Calculated properties

uncovered, distorted (100) face of TaN in its cubic phase, Se atom (in HSe; bonded to H, and to 2 Ta of the surface) of reacted H2Se (split into HSe (on Ta) and H (on N)), θ = 0.65 nm⁻²
functional: r2SCAN ΔSCF on r2SCAN+rVV10 geometries
remark: not checked against measurements; the thin slab distorts; the surface is metastable, as it has a lower form; the slab is probably too thin, so it may be 0.4 eV off; other products may be lower
core-level Se 3d5/2 binding-energy shift (relative to Se bonded to 2 H in gaseous H2Se, after adding the adsorbate-free surface's work function): -4.38 eV
initial-state part of the Se 3d5/2 shift (relative to Se bonded to 2 H in gaseous H2Se, after adding the adsorbate-free surface's work function): -1.01 eV
final-state (screening) part of the Se 3d5/2 shift (relative to Se bonded to 2 H in gaseous H2Se, after adding the adsorbate-free surface's work function): -3.37 eV